First-principles data

Task: estimate the r2SCAN+rVV10 shifted to the HSE06 gap result for BaSrS2 in R3m.
Answer: refractive index extrapolated to infinite wavelength 2.10, optical permittivity ε_opt 4.43, 589 nm refractive index 2.19, optical birefringence (λ → ∞) 0.052, refractive-index anisotropy at 589 nm 0.065 and Abbe number 18

Task: estimate the r2SCAN+U+rVV10 shifted to the HSE06 gap result for K2MoI4Cl2 in C2/m.
Answer: refractive index extrapolated to infinite wavelength 2.27, optical permittivity ε_opt 5.16, 589 nm refractive index 2.02, optical birefringence (λ → ∞) 0.105, refractive-index anisotropy at 589 nm 0.378 and absorption threshold for vertical transitions at α = 1 μm⁻¹ 1.03 eV